DFT results

At the DFT-r2SCAN level, γ-Sr₂GeSe₄ shows a maximum first-shell bond length around selenium of 2.379 Å.

According to DFT-PBEsol, Ga3AlAsP3 in Pmm2 has a highest zone-center phonon frequency of the computed cell of 418.5 cm^-1.